Simulation summary

perovskite BaSnO3, (001) film at +2% biaxial strain, space group Fmmm, pseudocubic axes a ≤ b by LDA (remark: the same calculation in PBEsol on the r2SCAN+rVV10 structure missed its lab check; its symmetry isn't settled) → clamped-ion permittivity ε∞,a 4.99, high-frequency relative permittivity ε∞ in the b direction 5.01, high-frequency dielectric constant along c 4.93
Be-alloyed rock-salt MgO containing 2 Be in place of Mg per 16 formula units, single SQS, (111) film under -2% biaxial strain, space group P1, pseudocubic axes a ≤ b ≤ c by PBEsol (remark: the same calculation in PBEsol on the r2SCAN+rVV10 structure missed its lab check) → clamped-ion permittivity ε∞,a 3.18, high-frequency relative permittivity ε∞ in the b direction 3.18, high-frequency dielectric constant along c 3.20
Sr3Ti2O7 in the Ruddlesden-Popper structure with 1 substitutional Ca on the Sr sublattice per 2-formula-unit cell, stress-free, space group P1, the ideal Ruddlesden-Popper cell's axes a ≤ b by LDA (remark: the same calculation in PBEsol on the r2SCAN+rVV10 structure missed its lab check) → clamped-ion permittivity ε∞,a 5.54, high-frequency relative permittivity ε∞ in the b direction 5.56, high-frequency dielectric constant along c 5.29
rutile-type TiO2–SnO2 superlattice with (110) interfaces, alternating 2 and 1 cation layers, zero stress, space group P2/m, ideal rutile axes with a ≤ b by PBEsol on r²SCAN+rVV10 geometries (remark: this method missed its lab check; the rutile cell can't hold a distortion that may lower it) → clamped-ion permittivity ε∞,a 5.70, high-frequency relative permittivity ε∞ in the b direction 5.63, high-frequency dielectric constant along c 6.99
rutile TiO2 with 1 La for Ti and 1 Sb for Ti in 8 formula units, lowest arrangement found, stress-free, space group C2, the ideal rutile cell's axes a ≤ b by LDA (remark: the same calculation in PBEsol on the r2SCAN+rVV10 structure missed its lab check; the rutile cell is partly reconstructed; functionals give different forms of the rutile cell) → clamped-ion permittivity ε∞,a 5.83, high-frequency relative permittivity ε∞ in the b direction 5.83, high-frequency dielectric constant along c 6.44
CaTiO3 with the perovskite structure, (001) film biaxially strained by -2%, Pm structure, pseudo-cubic cell with a ≤ b by PBEsol on r²SCAN+rVV10 geometries (remark: this method missed its lab check) → clamped-ion permittivity ε∞,a 6.20, high-frequency relative permittivity ε∞ in the b direction 6.19, high-frequency dielectric constant along c 5.86
perovskite cell of 8 CaTiO3 units with co-substitution of 1 Ca by La and 1 Ti by Ga, SQS, no configurational averaging, zero stress, space group: P1, pseudocubic axes: a ≤ b ≤ c by PBEsol on r²SCAN+rVV10 geometries (remark: this method missed its lab check) → clamped-ion permittivity ε∞,a 5.96, high-frequency relative permittivity ε∞ in the b direction 5.95, high-frequency dielectric constant along c 5.97
SrTiO3 with the perovskite structure, (111) film clamped to the lattice of SrRuO3, space group Cc, pseudocubic axes a ≤ b ≤ c by PBEsol on r²SCAN+rVV10 geometries (remark: this method missed its lab check) → clamped-ion permittivity ε∞,a 6.24, high-frequency relative permittivity ε∞ in the b direction 6.23, high-frequency dielectric constant along c 6.23
Ge-substituted rutile TiO2 (6 Ge_Ti per 8-f.u. cell), a single stress-free quasirandom cell of Imm2 symmetry, ideal rutile axes ordered so that a ≤ b by PBEsol on r²SCAN+rVV10 geometries (remark: this method missed its lab check) → clamped-ion permittivity ε∞,a 5.02, high-frequency relative permittivity ε∞ in the b direction 5.02, high-frequency dielectric constant along c 5.58
TiO2:Zn (rutile, 2 Zn_Ti + 2 V_O in 8 f.u.), lowest in energy of the arrangements tried, relaxed to σij = 0, P1 space group, indexed on the ideal rutile cell with a ≤ b by PBEsol on r²SCAN+rVV10 geometries (remark: this method missed its lab check; the rutile cell is probably only metastable) → clamped-ion permittivity ε∞,a 5.68, high-frequency relative permittivity ε∞ in the b direction 5.66, high-frequency dielectric constant along c 6.16
Ruddlesden-Popper form of Sr4Ti3O10, (001) film at -2% biaxial strain, space group Cmce, the ideal Ruddlesden-Popper cell's axes a ≤ b by LDA (remark: the same calculation in PBEsol on the r2SCAN+rVV10 structure missed its lab check) → clamped-ion permittivity ε∞,a 5.82, high-frequency relative permittivity ε∞ in the b direction 5.82, high-frequency dielectric constant along c 5.48
rutile polymorph of TiO2, (110) film clamped to the lattice of RuO2, space group Cmm2, the ideal rutile cell's axes a ≤ b by LDA (remark: the same calculation in PBEsol on the r2SCAN+rVV10 structure missed its lab check) → clamped-ion permittivity ε∞,a 7.60, high-frequency relative permittivity ε∞ in the b direction 7.60, high-frequency dielectric constant along c 8.04
Ba-doped SrHfO3 perovskite (2 Ba replacing Sr per 8 f.u.), single SQS, zero stress, space group P21/m, pseudocubic axes a ≤ b ≤ c by PBEsol on r²SCAN+rVV10 geometries (remark: this method missed its lab check) → clamped-ion permittivity ε∞,a 4.50, high-frequency relative permittivity ε∞ in the b direction 4.50, high-frequency dielectric constant along c 4.55
Ruddlesden-Popper Sr5Ti4O13, (001) film at +2% biaxial strain, space group Cmc21, the ideal Ruddlesden-Popper cell's axes a ≤ b by PBEsol on r²SCAN+rVV10 geometries (remark: this method missed its lab check) → clamped-ion permittivity ε∞,a 5.49, high-frequency relative permittivity ε∞ in the b direction 5.49, high-frequency dielectric constant along c 5.58
rutile TiO2 with 2 Al for Ti and 1 O vacancy in 16 formula units, lowest arrangement found, (101) film clamped to the lattice of SnO2, space group P1, the ideal rutile cell's axes by LDA (remark: the same calculation in PBEsol on the r2SCAN+rVV10 structure missed its lab check; the rutile cell can't hold a distortion that may lower it; for one orientation of the dopants) → clamped-ion permittivity ε∞,a 5.72, high-frequency relative permittivity ε∞ in the b direction 5.71, high-frequency dielectric constant along c 7.24
anatase-type TiO2 with Sn occupying 1 of the Ti sites in 8 formula units, (001) film at +2% biaxial strain, space group P2, the ideal anatase cell's axes a ≤ b by PBEsol (remark: the same calculation in PBEsol on the r2SCAN+rVV10 structure missed its lab check) → clamped-ion permittivity ε∞,a 6.37, high-frequency relative permittivity ε∞ in the b direction 6.37, high-frequency dielectric constant along c 6.06
rutile TiO2 with 4 interstitial H and 1 Ti vacancy in 8 formula units, lowest in energy of the arrangements tried, relaxed to σij = 0, P1 space group, indexed on the ideal rutile cell with a ≤ b by PBEsol (remark: the same calculation in PBEsol on the r2SCAN+rVV10 structure missed its lab check) → clamped-ion permittivity ε∞,a 6.13, high-frequency relative permittivity ε∞ in the b direction 6.12, high-frequency dielectric constant along c 6.98
anatase TiO2 supercell of 8 formula units with 4 Ti replaced by Sc and 2 O vacancies, energetically most favorable arrangement found, stress-free (C2/m), referred to the ideal anatase cell with a ≤ b by PBEsol (remark: the same calculation in PBEsol on the r2SCAN+rVV10 structure missed its lab check; the anatase cell is partly reconstructed) → clamped-ion permittivity ε∞,a 4.50, high-frequency relative permittivity ε∞ in the b direction 4.67, high-frequency dielectric constant along c 4.80
(Sc, Mo) co-doped anatase TiO2 (2 Sc_Ti + 1 Mo_Ti in 16 f.u.), energetically most favorable arrangement found, stress-free (P-4m2), referred to the ideal anatase cell with a ≤ b by PBEsol (remark: the same calculation in PBEsol on the r2SCAN+rVV10 structure missed its lab check) → clamped-ion permittivity ε∞,a 6.52, high-frequency relative permittivity ε∞ in the b direction 6.52, high-frequency dielectric constant along c 5.97
anatase SnO2, stress-free, space group I41/amd, the ideal anatase cell's axes a ≤ b by LDA (remark: the same calculation in PBEsol on the r2SCAN+rVV10 structure missed its lab check) → clamped-ion permittivity ε∞,a 4.08, high-frequency relative permittivity ε∞ in the b direction 4.08, high-frequency dielectric constant along c 4.17
Ca-doped SrTiO3 perovskite (4 Ca replacing Sr per 8 f.u.), single quasirandom supercell optimized at zero stress, Pmm2, pseudocubic axes ordered a ≤ b ≤ c by LDA (remark: the same calculation in PBEsol on the r2SCAN+rVV10 structure missed its lab check) → clamped-ion permittivity ε∞,a 6.14, high-frequency relative permittivity ε∞ in the b direction 6.11, high-frequency dielectric constant along c 5.67
Ge-substituted rutile TiO2 (1 Ge_Ti per 8-f.u. cell), film of Cm symmetry, (110) orientation, epitaxially clamped to MoO2, axes of the rutile aristotype, a ≤ b convention by LDA (remark: the same calculation in PBEsol on the r2SCAN+rVV10 structure missed its lab check; for one orientation of the dopants) → clamped-ion permittivity ε∞,a 6.13, high-frequency relative permittivity ε∞ in the b direction 6.13, high-frequency dielectric constant along c 7.76
GdScO3 with the perovskite structure, stress-free Pnma crystal, a ≤ b ≤ c along the pseudocubic cell edges by LDA (remark: the same calculation in PBEsol on the r2SCAN+rVV10 structure missed its lab check) → clamped-ion permittivity ε∞,a 4.68, high-frequency relative permittivity ε∞ in the b direction 4.95, high-frequency dielectric constant along c 4.95
TiO2:Sc (rutile, 2 Sc_Ti + 1 V_O in 12 f.u.), lowest-energy configuration found, zero stress, space group Pm, axes of the ideal rutile cell with a ≤ b by LDA (remark: the same calculation in PBEsol on the r2SCAN+rVV10 structure missed its lab check; the rutile cell can't hold a distortion that may lower it) → clamped-ion permittivity ε∞,a 6.33, high-frequency relative permittivity ε∞ in the b direction 6.33, high-frequency dielectric constant along c 7.11